Calculated properties

[HSE06+D4] InCu7O4 (space group C2/m): calculated energy band gap = 1.33 eV
[LDA] GeNi2Zn (space group #225): calculated energy band gap = 0.00 eV
[revTPSS] Ba2HfO6Ti (space group #225): calculated energy band gap = 2.44 eV [measured: BaHf0.5Ti0.5O3 (alloy, amorphous): optical gap 4.6 eV (film, spectroscopic ellipsometry)]
[PBE+D3] AlN: calculated energy band gap = 4.18 eV [measured: band gap 6.2 eV (wurtzite, 298 K)]